BaPbTi₂O₆ (space group P4mm) by r2SCAN meta-GGA => ΔEf -3.00 eV/atom